crystal; space group; system; theory; remark; result
rhombohedral Ba4Ag2Ga; R-3m; neutral barium vacancy defect (13-fold site), cell size N_atoms = 28; r2SCAN+SOC; -; density of states within about 0.4 eV of the Fermi energy 0.809 states/eV per atom
triclinic Hf3Zr9Mo3C13F2; P1; closely spaced dopants; r2SCAN meta-GGA; doubtful: the cell, or its vacuum, may be too small for this result; pair binding energy (negative = bound) 1.540 eV